Calculated properties

the reactant complex of the gas-phase ligand exchange MoO2(C2H5)Br + Zn(C2H5)2 → MoO2(C2H5)2 + Zn(C2H5)Br, singlet; PBE0-D3(BJ)//ωB97X-D3(BJ) (remark: not checked against measurements); H_rel (298 K, separated reactants as zero): -23.7 kJ mol⁻¹
bilayer of a-Al2O3 on top of a-InGaZn4O7, O atom (bonded to 2 Al at 1.73 Å and 1 Zn at 1.94 Å; bonded to the added Zn; 3.7 Å into the amorphous Al2O3 from the interface) at Zn on Al's site (charge -1; 5.2 Å into the amorphous Al2O3 from the interface) in a stack; PBEsol ΔSCF on HSE06 geometries (remark: atoms' shifts narrowly missed their lab check; one small model of the interface); ΔBE (O 1s, same atom, with defect minus without): -1.19 eV; O 1s initial-state shift referenced to the same atom without the defect: -0.93 eV; final-state (screening) contribution to the O 1s binding energy shift relative to the same atom in the defect-free structure: -0.26 eV
OH⁻-induced Si-H bond rupture in the SiH2(GeH3)-H cluster of SiGe, with N(CH3)4⁺, in water, with 3 extra waters treated explicitly, 1 mol L⁻¹ preassembled etchant, via an associative path other than the lowest path identified; PBE0-D3(BJ)/SMD//B3LYP-D4 (remark: this method missed its lab check); overall free-energy barrier ΔG‡ (25 °C, largest climb from the reactants or any earlier minimum): 66.7 kJ mol⁻¹
pristine Si-O bond near the interface of a HfO2/SiO2 stack on the Si(110) substrate, 1.0 Å into the amorphous SiO2 from interface 1, the upper (110) face of Si against SiO2, total charge 0, reaction: among the atoms of Si-O + H2, a step that breaks H-H and forms O-H and Si-H; HSE06 (remark: one path at one site in one model; may include a change elsewhere in the stack; the reactants have a lower arrangement; not checked against measurements); energy of reaction (final minus initial state): 0.88 eV
gas-phase conversion of RhCl3 to Rh(OOH)Cl2 via protonolysis by H2O2 with release of HCl; CCSD(T)//ωB97X-D3(BJ) (remark: the same calculation in ωB97M-V missed its lab check on transition metals' reaction enthalpies; a ground state's spin is unsure); ΔrH(298 K): -15.3 kJ mol⁻¹
amorphous In-Ga-Zn-O (In:Ga:Zn = 2:1:1), Ga atom (with a share of the trapped electrons; neighbours O at 1.85, 1.85 and 1.99 Å; nearest metal Ga at 2.41 Å; 1.76 Å from the defect) at an O vacancy with one H 2.2 Å away (charge -1; as H on metal; the missing O was bonded to 1 In and 2 Ga; the metals nearest to the vacant site are Ga at 1.0 Å, Ga at 1.8 Å, In at 2.7 Å, In at 3.0 Å and Zn at 3.4 Å); r2SCAN (remark: not checked against measurements; a learned potential made the glass; metals trap two of the electrons, and in HSE06 such forms are almost never as stable as charge +1; without the cell's charged background, about 0.2 eV higher per unit of positive charge; with the core hole its sign may differ); ΔEB(Ga 1s, initial state) with respect to the pristine-film Ga average: -0.12 eV; initial-state ΔBE(Ga 1s) vs. the same atom without the defect: 0.09 eV
the gas-phase abstraction In(CH3)3 + NH2 → In(CH2)(CH3)2 + NH3; ωB97M-V//ωB97X-D3(BJ); ΔrH(298 K): -28.3 kJ mol⁻¹; reaction Gibbs energy ΔrG at 100 °C and 1 bar: -29.9 kJ mol⁻¹; reaction Gibbs energy ΔrG at 200 °C and 1 bar: -30.8 kJ mol⁻¹; reaction Gibbs energy ΔrG at 300 °C and 1 bar: -31.7 kJ mol⁻¹; reaction Gibbs energy ΔrG at 400 °C and 1 bar: -32.8 kJ mol⁻¹
Al4Sb3As [P-43m], Rh on Al's site, an ordered alloy, with the pure elements as reservoirs; HSE06 (remark: a lower state may be missing; a hybrid suits this metal reservoir poorly; not checked against measurements); E_form (EF at midgap): 1.41 eV; preferred defect charge q with the electron chemical potential at mid-gap: 0.00 e; formation energy in the +1 charge state with the Fermi level at the valence band maximum: 1.09 eV; formation energy in the 0 charge state with the Fermi level at the valence band maximum: 1.41 eV
reaction Ni(CH2CHCH2)(Cp)* → Ni(cyclo[CCHCHCHCH])(CH2CHCH2)* + H* on Al-terminated NiAl(100); rev-vdW-DF2; dTS(C-H), breaking bond: 1.54 angstrom; magnitude of the TS imaginary frequency with the slab atoms held fixed: 1292 cm-1; net charge on the adsorbate at the saddle point (Bader partitioning): -3.60 e; ΔE_ZPE‡ for the forward reaction: -0.15 eV
short-circuited RhAl(110)/wurtzite ZnO(0001)/RhAl(110) capacitor, 8-cation-plane slab, RhAl in the CsCl structure epitaxially strained to the slab, atomically abrupt contacts, no domain walls; PBEsol on r²SCAN+rVV10 geometries (remark: not checked against measurements; the electrode is strained by up to 6.0%; carriers spilled into the film in r2SCAN+rVV10, so barriers and fields reflect a pinned band edge, not the interface); internal electric field along the film normal (positive along the polarization): 5.5 MV/cm
Al2O3(0001) (α phase, clean surface), C atom (in C6H16NSi; bonded to H, N and 2 C; one of 2 alike) of the adsorbed product of the step SiH3* → SiH2* + H* (earlier: SiH3(NiPr2) dissociates at its bond to NiPr2), adsorbate coverage of 0.73 per nm²; r²SCAN+rVV10 (remark: the product may have lower forms); bond distance R(C–H): 1.09 angstrom; bond distance R(C–N): 1.51 angstrom; minimum bond distance r_min(C–C): 1.52 angstrom; max. C-C bond distance: 1.53 angstrom; height along the surface normal, measured from the adsorbate-free slab's topmost heavy atom: 3.1 angstrom
H/Si0.5Ge0.5(100)-(2×1) at a coverage of one H on each dimer atom, etch step (*Ge)(*Si)Ge(OH)2 + H2O(g) + H2O(g) → (*Si)Ge(OH)3 + *GeH + H2O(g) (H2O breaking the Ge-Ge back bond, with a second H2O as the proton's relay; once the site has reacted with 1 H2O), at the Ge coordinated before reaction to two O (1.79, 1.80 Å), one Si (2.40 Å) and one Ge (2.44 Å), the 2.44 Å bond breaking, 1.22 nm² cell; RPBE//r²SCAN+rVV10 (remark: not checked against measurements; one random arrangement of the alloy); energy change on co-adsorbing the two unreacted molecules (negative means bound): -0.41 eV; relative energy of the separated products (separated reactants = 0): 0.75 eV; ΔE (separated reactants → adsorbed products): 0.61 eV; E_des of the gaseous product: 0.15 eV
polar orthorhombic (Pca21) Hf0.25Zr0.75O2 with La on 12.5% of the cation sites and compensating vacancies on 3.12% of the O sites, stress-free, one quasi-random Zr21Hf7La4O62 cell, single domain, axis 1 the long one and 3 along the polarization as counted from fluorite; r²SCAN+rVV10 (remark: not checked against measurements; the polar phase is strongly distorted); stiffness coefficient C44: 68 GPa; stiffness coefficient C55: 61 GPa; stiffness coefficient C66: 78 GPa
zinc telluride (ZnTe), C on the Zn site, with 1 × 10²⁰ cm⁻³ of charge-neutral defects; HSE06 (partly with r²SCAN force constants) + T-matrix and Boltzmann transport (remark: the same calculation in r2SCAN missed its lab check; from a small supercell, whose images affect the defect strongly); reduction in lattice thermal conductivity at 300 K: 47 %; increase in inverse thermal conductivity at 300 K: 50 m K/kW
niobium nitride (NbN) [#225], at a constant hydrostatic pressure of 4 GPa; RPBE (remark: in r2SCAN the structure is unstable, or nearly so, even before it's strained); lattice parameter along the a axis: 4.422 angstrom [experimental value: NbN (rock-salt, Fm-3m) at ambient pressure: a = 4.419 Å]
adsorbate-free Rh(111), band of the Al-C stretch of CH3 bonded to Al (mixed with the rock of CH3 bonded to Al; one mode per cell) at the reacting site before the step Cl* + AlMe2* → AlMe2Cl (earlier: AlMe2Cl monomer dissociates at its bond to Cl), 1.0 nm² per periodic cell; rev-vdW-DF2 (remark: not checked against measurements); infrared intensity per cell for polarization perpendicular to the surface: 17 km/mol
one N atom on suspended single-layer hexagonal BN containing a one-ring (six-atom) vacancy with 6 edge atoms each passivated by a single H; HSE06-D3(BJ) on r²SCAN+rVV10 geometries (remark: r2SCAN+rVV10 missed the one such barrier measured; the atom probably desorbs more easily than it passes; assumes that the spin changes freely; changing places with one of the sheet's atoms may be far easier; a lower state that displaces an atom of the sheet isn't counted; partly strain, at r2SCAN+rVV10's lattice constant); through-sheet barrier measured from the most strongly bound site: 1.46 eV
pristine (001) facet of monoclinic-phase ZrO2, ordered monolayer of the thiol C18H38S (R-SH → RS* + H*, R = octadecyl, H* on a surface anion), coverage 2.48 molecules nm⁻², 2 per surface cell; rev-vdW-DF2 (remark: this kind of calculation missed its lab check; includes a rearrangement of the surface); molecular layer thickness, taken as the vertical distance from the uncoated surface's top atom to the layer's top atom, H not counted: 11.5 angstrom
missing gallium atom near the interface of amorphous Al2O3 grown on amorphous InGaZnO4, d_int = 2.2 Å (in a-InGaZnO4, from interface #1); HISS (remark: one site in one model; an unsure charge correction; the same calculation in HSE06 missed its lab check); ε(-1/-3) − E_VBM, a-InGaZnO4: 2.39 eV
SiO2 on Si0.5Ge0.5(001) biaxially strained to the Si lattice constant, O dangling bond (backed by one Si) (charge -1; 5.5 Å into the amorphous SiO2 from the interface; nearest its centre are O at 0.0 Å, Si at 1.5 Å and O at 2.7 Å) in a stack; PBEsol on HSE06 geometries (remark: atoms' shifts narrowly missed their lab check; one small model of the interface; the alloy is an ordered stand-in); defect-induced O 1s XPS binding energy shift in the initial-state approximation for the one atom of the lower-valued of 2 types located 3.1 Å from the center of the defect: -1.04 eV; defect-induced O 1s XPS binding energy shift in the initial-state approximation for the one atom of the higher-valued of 2 types located 3.1 Å from the center of the defect: -0.85 eV; initial-state Si 2p binding energy shift due to the defect, for a single atom 3.4 Å from the defect centre: -1.03 eV; initial-state Si 2p binding energy shift due to the defect, for a single atom 3.5 Å from the defect centre: -0.82 eV; defect-induced Si 2p XPS binding energy shift in the initial-state approximation for the one atom of the lower-valued of 2 types located 3.6 Å from the center of the defect: -0.97 eV; defect-induced Si 2p XPS binding energy shift in the initial-state approximation for the one atom of the higher-valued of 2 types located 3.6 Å from the center of the defect: -0.90 eV
gas-phase conversion of WBr5 to W(NH2NH)Br4 via protonolysis by N2H4 with release of HBr; PBE0-D3(BJ)//ωB97X-D3(BJ) (remark: the same calculation in ωB97M-V missed its lab check on activation energies; strong spin-orbit coupling is left out); doublet TS enthalpy relative to isolated reactants (T = 298 K): -29.3 kJ mol⁻¹
dissociation of adsorbed CH3CH2I into adsorbed C2H5 and I on F-precovered Ru(0001) (11.8 F atoms per nm²), slab cell with a surface area of 1.02 nm²; harmonic transition-state theory on optB88-vdW//rev-vdW-DF2 (remark: the same calculation in rev-vdW-DF2 missed its lab check on clean surfaces' barriers; the layer rearranges into a higher form than its reference, and a lower one may exist; the barrier may be far too high, as the path may not begin at the reactant's lowest pose; only an estimate, as no saddle converged); log₁₀(k_−1/s⁻¹), reverse step, per site with θ = 1 for each reacting adsorbate, T = 300 °C: 0.4
gaseous AlMe2(NH3), name: amminedimethylaluminium; binary-encounter-Bethe (BEB) theory on G0W0 levels//ωB97X-D3(BJ) (remark: not checked against measurements); kiz (Maxwellian, Te = 2 eV): 1.7e-15 m³/s; kiz (Maxwellian, Te = 3 eV): 7.6e-15 m³/s; kiz (Maxwellian, Te = 5 eV): 3.2e-14 m³/s; kiz (Maxwellian, Te = 10 eV): 1.3e-13 m³/s
Q³ α-cristobalite SiO2(101) surface (4.9 SiOH nm⁻²), band of the O-H stretch of hydrogen-bonded OH bonded to Si (one mode per cell) at the reacting site after the step Hf-O-H* + Hf(NMe2)4 → Hf-O-Hf(NMe2)3* + HNMe2 (earlier: HfCl4 binds at O-H and loses Cl as HCl, then H2O replaces the grafted group's Cl with OH, releasing HCl (three times)), 1.6 nm² per periodic cell; rev-vdW-DF2 (remark: such values missed their lab check in r2SCAN+rVV10; the product may have lower forms); band position (harmonic approximation): 1798 cm-1